DFT results

With r2SCAN, we obtain for CaTaS3 (#62) a volume of 19.9 Å³ per atom.
With PBEsol, we obtain for SrCaN (#160) a phonon-limited resistivity at 300 K of 10.7 μΩ cm.
Calculations on the LiIn4P3TeS(11-20) surface (#160) with r2SCAN+rVV10 yield an ionization energy of 5.43 eV.
With r2SCAN, we obtain for ordered LaZr0.5Ti0.5O2N (#4) a formation energy of -2.98 eV per atom.